DFT results

W substituting for Ir at the Σ5 (310)[001] symmetric tilt grain boundary in IrAl with the CsCl structure (replacing Ir at the most open boundary site, coverage of one solute atom per 0.85 nm²) was studied in r2SCAN (remark: not checked against measurements), where its segregation energy from a substitutional site in bulk IrAl (negative if bound) equals -0.42 eV. an N dangling bond (backed by three Ga) with Se in place of the N near the interface of Si3N4 on the polar faces of GaN (1.1 Å into the GaN from interface 2, the N face, (000-1), of GaN against Si3N4) was studied in r2SCAN (remark: one site in one model; not checked against measurements), where its passivation reaction energy (negative if exothermic) exchanging atoms with trigonal Se and N2 molecules (Fermi level at mid-gap of GaN) equals -0.98 eV. a slab model of the orthorhombic Pca21 Hf0.5Zr0.5O2 (010) surface (free-standing, 6 cation layers) (polar axis c, Hf and Zr in alternate planes, 2×1 cell, bare, doped with 1 Ti for Hf per 53 Å² cell, dopants in the second cation layer) was studied in r²SCAN+rVV10 (remark: not checked against measurements), where its solution energy (taking up rutile TiO2 and giving off monoclinic HfO2) equals -0.335 eV per Ti and its change on doping in the vacuum-level step (face near the dopants minus far face) equals -0.18 eV. Within HSE06, Tc replacing Hf in monoclinic HfO2 (charge -1, spin 1, about C1 symmetry, nucleus: O with 1 Tc at 2.00 Å and 2 Hf at 2.04 to 2.07 Å, 2.0 Å from the atom with the most spin) is found to have a principal ¹⁷O hyperfine value (smallest in size) of -0.68 MHz, a principal ¹⁷O hyperfine value (middle in size) of 4.98 MHz, a principal ¹⁷O hyperfine value (largest in size) of -7.91 MHz and a core-polarization part of the isotropic ¹⁷O hyperfine coupling of 2.65 MHz. Within rev-vdW-DF2, the reaction AlH(N(CH3)2)* → AlH* + N(CH3)2* on Al-terminated D023-ZrAl3(110) (remark: this method puts whole depositions too far uphill) is found to have a reaction energy (each species adsorbed separately) of -0.06 eV. Within ωB97X-D3(BJ), the transition state of the gas-phase protolysis SiH(CH3)(OH)2 + H2O → SiH(OH)3 + CH4 (singlet path) is found to have a Si-C distance (breaking bond) of 2.14 Å, a Si-C Mayer bond order (breaking bond) of 0.66, a H-O distance (breaking bond) of 1.24 Å, a H-O Mayer bond order (breaking bond) of 0.42, a Si-O distance (forming bond) of 1.89 Å and a Si-O Mayer bond order (forming bond) of 0.71. Sr-doped monoclinic Hf0.75Zr0.25O2 (P21/c) with Sr on 3.12% of cation sites and charge-compensating vacancies on 1.56% of O sites (no applied stress, one SQS realization with cell contents Hf23Zr8SrO63) was studied in LDA (remark: not checked against measurements), where its energy relative to the polar Pca21 phase equals -32.6 meV per formula unit. An O atom (bonded to 2 In and 1 Zn; 3.14 Å from the defect) at an O vacancy (charge +2; the missing O was bonded to 3 In; nearest metals In at 2.4 Å, In at 2.5 Å, Zn at 2.8 Å, In at 3.2 Å and In at 3.4 Å) in amorphous ternary oxide containing indium and zinc in a mole ratio of 2 to 1 was studied in r2SCAN (remark: not checked against measurements; a learned potential made the glass; without the cell's charged background, about 0.2 eV higher per unit of positive charge; with the core hole its sign may differ), where its initial-state O 1s binding-energy shift (relative to its element's mean in the defect-free film) equals 0.03 eV and its initial-state O 1s binding-energy shift (relative to the same atom without the defect) equals 0.13 eV. In (#139) (bct, (011)[1-11] shear, other stress components relaxed) was studied in PBEsol (remark: not checked against measurements; in r2SCAN the structure is unstable, or nearly so, even before it's strained; so low a stress is rough, and there may be a later peak; the functionals may not fail in the same way; earlier instabilities weren't tested), where its engineering shear strain at the peak stress equals 17.5 %. Within ωB97M-V//ωB97X-D3(BJ), the gas-phase ligand exchange Mo((CH3)3CN)2(N(CH3)2)2 + AlH3 → MoH((CH3)3CN)2(N(CH3)2) + AlH2(N(CH3)2) (remark: not checked against measurements) is found to have a reaction enthalpy at 298 K of -50.3 kJ/mol, a Gibbs energy of reaction at 100 °C and 1 bar of -56.3 kJ/mol, a Gibbs energy of reaction at 200 °C and 1 bar of -59.1 kJ/mol, a Gibbs energy of reaction at 300 °C and 1 bar of -62.0 kJ/mol and a Gibbs energy of reaction at 400 °C and 1 bar of -65.1 kJ/mol. The reaction SbH3(g) → SbH2* + H* (dissociative adsorption) at the two atoms of one dimer (bare Ge and bare Ge) on clean (001) surface of germanium with 2×1 periodicity (surface cell area 2.56 nm²) was studied in r²SCAN+rVV10, where its length of the new Sb-Ge bond in the product equals 2.65 Å and its length of the new H-Ge bond in the product equals 1.54 Å. Within r2SCAN, diffusion of the pair of substitutional Zn and a vacancy on Si sites along the (110) twin boundary in MnP-type NiSi (remark: not checked against measurements) is found to have a migration barrier (along [001]) of 1.71 eV, a migration barrier (along [1-10]) of 1.71 eV, a migration barrier in the easiest direction minus the bulk's of 0.34 eV and a migration barrier in the easiest direction minus the bulk's, plus the segregation energy of -0.57 eV. Within PBEsol on HSE06 geometries, the Au-Sb pair (Au(Si)–Sb(Si)) in c-Si (charge -1, spin 1/2, about Cs symmetry, nucleus: Si with 3 Si at 2.32 to 2.37 Å and 1 Au at 2.37 Å, 2.37 Å from the atom with the most spin, mean of 2 alike) is found to have a net spin on the atom (in its Voronoi cell) of 0.142 electrons. substitutional W on the Hf site near the interface of amorphous HfO2 on monolayer WSe2 (6-coordinated site (all O) in amorphous HfO2, 3.4 Å away from interface 1) was studied in HSE06+D3(BJ) (remark: one site in one model; shallow levels aren't counted), where its stable charge with the Fermi level at the VBM of monolayer WSe2 equals 2 e and its stable charge with the Fermi level at the CBM of monolayer WSe2 equals 0.00 e. An O atom (bonded to 1 O at 1.46 Å and 2 Hf at 2.25 to 2.26 Å; 0.0 Å from the defect's centre; 1.5 Å into the amorphous HfO2 from the interface) at an O dangling bond (backed by three Hf) (charge +1; 1.5 Å into the amorphous HfO2 from the interface) in a stack of amorphous HfO2/monolayer MoS2 stack was studied in r²SCAN ΔSCF on HSE06+D3(BJ) geometries (remark: atoms' shifts narrowly missed their lab check; one small model of the interface; the defect has rebonded away from its first site), where its core-level O 1s binding-energy shift (relative to the mean line inside the amorphous HfO2 without the defect) equals 2.48 eV. Ca,W-codoped polar orthorhombic Hf0.5Zr0.5O2 (Pca2₁) with 3.12% Ca and 3.12% W on the cation sites (stress-free boundary conditions, one quasirandom Hf15Zr15CaWO64 simulation cell, whole-cell polarization switching that swaps polar and spacer layers) was studied in r²SCAN+rVV10, where its mean travel of the anions relative to the cations equals 0.567 Å and its effective charge of an anion over its travel equals -1.96 e. The La-Y pair (La(Al)–Y(Al)) in α-Al2O3 (#167) (charge -1, spin 1/2, about C1 symmetry, nucleus: O with 3 Al at 1.80 to 2.00 Å and 1 La at 2.43 Å, 3.09 Å from the atom with the most spin) was studied in DD-PBE0 on HSE06 geometries, where its isotropic ¹⁷O hyperfine coupling a equals -58.0 MHz, its axial ¹⁷O hyperfine coupling b (A∥ = a + 2b) equals -3.78 MHz, its quadrupole coupling eQVzz/h of ¹⁷O equals 3.71 MHz and its net spin on the atom (in its Voronoi cell) equals 0.065 electrons. The recoil ejection of F from the surface of GaN(10-10) terminated by one F per surface Ga atom and one H per surface N atom (T = 0 K, cell area A = 0.99 nm², E_recoil = 6.153 eV, outward and ⊥ surface, outermost F bound to 1 surface Ga, single trajectory) was studied in r²SCAN molecular dynamics, where its kinetic energy of the F along the normal (at 7.09 fs) equals 4.82 eV, its kinetic energy of the F along the normal (at 15.47 fs) equals 3.12 eV, its kinetic energy of the F along the normal (at 24.47 fs) equals 2.00 eV, its kinetic energy of the F along the normal (at 37.97 fs) equals 1.25 eV, its kinetic energy of the F along the normal (at 52.97 fs) equals 0.89 eV and its kinetic energy of the F along the normal (at 69.47 fs) equals 0.71 eV. Cl on C's site next to Ti on Si's site in 4H-SiC (P63mc) (4H polytype, charge -1, spin 1, on the quasi-cubic site of C and the quasi-cubic site of Si, about Cs symmetry, nucleus: Cl with 2 Si at 2.22 Å and 1 Ti at 2.37 Å, part of the defect, 2.37 Å from the atom with the most spin) was studied in DD-PBE0 on HSE06 geometries, where its quadrupole coupling eQVzz/h of ³⁵Cl equals 21.3 MHz and its net spin on the atom (in its Voronoi cell) equals 0.078 electrons. An In atom (with a share of the trapped electrons; neighbours O at 2.12, 2.14, 2.31 and 2.56 Å; nearest metal In at 2.83 Å; 1.66 Å from the defect) at an O vacancy holding one H (charge -1; as H on metal; the missing O was bonded to 2 In and 2 Zn; nearest metals In at 1.7 Å, In at 2.0 Å, Zn at 2.3 Å, Zn at 2.9 Å and Ga at 3.6 Å) in amorphous phase of In-Ga-Zn-O with 5:1:3 cation stoichiometry was studied in r2SCAN (remark: not checked against measurements; a learned potential made the glass; it may ionize in a larger cell; metals trap two of the electrons, and in HSE06 such forms are almost never as stable as charge +1; without the cell's charged background, about 0.2 eV higher per unit of positive charge; with the core hole its sign may differ), where its initial-state In 1s binding-energy shift (relative to its element's mean in the defect-free film) equals 0.48 eV and its initial-state In 1s binding-energy shift (relative to the same atom without the defect) equals 0.09 eV. Within ωB97M-V//ωB97X-D3(BJ), the oxidative addition RhH(CO)3(g) + PH3(g) → RhH2(PH2)(CO)3(g) (remark: this method missed its lab check on transition metals' reaction enthalpies) is found to have a reaction enthalpy at 298 K of -18.9 kJ/mol, a Gibbs energy of reaction at 100 °C and 1 bar of 36.4 kJ/mol, a Gibbs energy of reaction at 200 °C and 1 bar of 51.5 kJ/mol, a Gibbs energy of reaction at 300 °C and 1 bar of 66.4 kJ/mol and a Gibbs energy of reaction at 400 °C and 1 bar of 81.2 kJ/mol. A Ga atom (bonded to 4 O; 2.38 Å from the defect) at interstitial H (charge +1; as a hydroxyl; nearest metals Ga at 2.4 Å, Ga at 2.4 Å, In at 2.8 Å, In at 2.9 Å and Ga at 3.0 Å) in amorphous ternary oxide containing indium and gallium in a mole ratio of 1 to 1 was studied in HSE06 on r²SCAN geometries (remark: such values missed their lab check; a learned potential made the glass; includes a lasting rearrangement of the glass), where its quadrupole coupling C_Q of ⁷¹Ga equals 23.1 MHz. Within harmonic transition-state theory on rev-vdW-DF2, the surface reaction MoO2Br2_ads → MoO2Br_ads + Br_ads on Mo(110) with 14.3 × 10¹⁴ cm⁻² of preadsorbed Al (1.12 nm² surface supercell) (remark: this method missed its lab check on clean surfaces' barriers; an adsorbed state may be short-lived; it may split as it lands; may be too fast, as any rise to the separated fragments isn't counted) is found to have a log10 of the forward rate constant in s⁻¹ (200 °C) of 10.7, a log10 of the forward rate constant in s⁻¹ (300 °C) of 11.0 and a log10 of the forward rate constant in s⁻¹ (400 °C) of 11.3. Si–O bond cleavage in Si(OH)3-OSiH3 (a cluster model of SiO2) by H3PO4 in aqueous solution (4 additional explicit water molecules, 1 M etchant, associative mechanism) was studied in ωB97M-V/SMD//B3LYP-D4 (remark: this method missed its lab check), where its gas-phase electronic part of the Gibbs energy barrier at 25 °C equals -56.5 kJ/mol, its continuum solvation part of the Gibbs energy barrier at 25 °C equals 59.7 kJ/mol, its zero-point part of the Gibbs energy barrier at 25 °C equals 5.4 kJ/mol, its thermal enthalpy part of the Gibbs energy barrier at 25 °C equals -6.0 kJ/mol and its entropic (-TΔS) part of the Gibbs energy barrier at 25 °C equals 69.5 kJ/mol.